- tantalum trialuminide (space group I4/mmm), D0₂₂ structure, (001)[010] shear at a constant hydrostatic pressure of 4 GPa, other stresses relaxed, stress and strain measured from the pressurized state: r2SCAN interatomic distance of the most elongated Ta-Al neighbor pair at 17.5% applied shear strain 3.189 angstrom, interatomic distance of the most elongated Ta-Al neighbor pair at 21% applied shear strain 3.278 angstrom